Calculations on interstitial O near the interface of amorphous SiO2 on amorphous InGaZnO4 (model 2) (4.0 Å into the amorphous InGaZnO4 from interface 2, bonded to 2 In + 1 Zn at charge +1, bonded to 2 In + 1 Zn at charge -2) with DFT-r2SCAN (remark: one site in one model; a metastable level in HSE06; the glass itself may hold the carrier; the defect moves or rebonds away from this site; not converged with the cell's size; its depth differs with its charge; the same calculation in HSE06 missed its lab check) yield a thermodynamic transition level ε(0/-1) relative to the valence band maximum of amorphous InGaZnO4 of 1.46 eV and a thermodynamic transition level ε(-1/-2) relative to the valence band maximum of amorphous InGaZnO4 of 0.47 eV.

With HISS, we obtain for N_O with added H near the a-Al2O3/a-InGaZnO4 interface (2.5 Å from interface 1 on the amorphous InGaZnO4 side) (remark: one site in one model; a metastable level in HSE06; the glass itself may hold the carrier; the passivant doesn't stay bonded at the defect; includes a wider rearrangement of the stack; an unsure charge correction; its depth differs with its charge; the same calculation in HSE06 missed its lab check) a thermodynamic transition level ε(+4/+3) relative to the valence band maximum of amorphous InGaZnO4 of 3.24 eV.